DFT results

[DD-PBE0 on HSE06 geometries] corundum (aluminum oxide), (Zn_Al + H_i) complex, charge +2, spin 1, about C1 symmetry, nucleus: Al with 6 O at 1.83 to 2.02 Å, 2.0 Å from the atom with the most spin: ²⁷Al nuclear quadrupole coupling constant (NQCC) = 5.95 MHz, spin-up minus spin-down electron count in the atom's Voronoi cell = -0.011 electrons
[PBEsol on HSE06 geometries] aluminum nitride, (Hf_Al + Zr_Al) complex, charge +1, spin 1/2, about C1 symmetry, nucleus: Al with 4 N at 1.86 to 1.90 Å, 3.15 Å from the atom with the most spin: ²⁷Al nuclear quadrupole coupling constant (NQCC) = -3.97 MHz, spin-up minus spin-down electron count in the atom's Voronoi cell = 0.004 electrons